Calculated properties

TaMg2N3 (010) (C2/m), film thickness 13.9 Å
functional: hybrid DFT (HSE06)
calculated E_g: 1.17 eV

molybdenum hemicarbide (110) (Pnnm), film thickness 10.4 Å
functional: HISS
calculated E_g: 0.00 eV
experiment: bulk MoC0.5 (alloy, β, hexagonal, P63/mmc): band gap = 0 eV (a metal, no gap)

InAl3Sb4 (Cm), (010) surface, 6.6 Å film
functional: HSE12
calculated E_g: 0.77 eV

VNb3N4 (11-20) (P3m1), film thickness 4.7 Å
functional: hybrid DFT (HSE06)
calculated E_g: 0.45 eV

Pd6Pt2Mn (C2/m)
functional: HISS
remark: not the ground state
calculated E_g: 0.00 eV

Cd3Hg2S4Te (Imm2), (100) surface, 8.5 Å film
functional: DFT-PBEsol
calculated E_g: 0.79 eV

Al2MoZr3N2 (11-20) (P3m1), film thickness 7.9 Å
functional: hybrid DFT (HSE06)
calculated E_g: 0.00 eV

Y5Ga2Ge2 (Cm)
functional: N12
calculated E_g: 0.00 eV

strontium metavanadate (001) (C2/c), film thickness 8.4 Å
functional: hybrid DFT (HSE06)
calculated E_g: 4.31 eV

rubidium tetrabromoaurate(III) (P21/c), (001) surface plane, film thickness 8.7 Å
functional: sX-LDA
calculated E_g: 2.03 eV

AuTa4SiC2 (11-20) (P-6m2), film thickness 7.9 Å
functional: DFT (r2SCAN)
calculated E_g: 0.00 eV

La6AlSb2, (10-10) film, about 7 Å thick (on the ordered crystal's own axes), with Y for the outermost La
functional: EV93
calculated E_g: 0.00 eV

Au6PdCoMn (Cm)
functional: DFT-PBEsol
calculated E_g: 0.00 eV

ZnRh2Ba (11-20) (R3m), film thickness 10.9 Å
functional: HISS+SOC
calculated E_g: 0.00 eV

manganese(II) diarsenate (110) (C2/m), film thickness 5.2 Å
functional: HLE17
remark: not the ground state
calculated E_g: 3.03 eV

TiZr2N2 (C2/m)
functional: DFT-PBEsol
calculated E_g: 0.00 eV